{"formula": "monoclinic ordered CdSe0.25S0.5Te0.25", "sg": "Cm, #8", "xc": "DFT (LDA)", "energy relative to the composition-weighted average of Cd4Se3Te and Cd4S3Te in their Cm forms [meV per atom]": 1.315}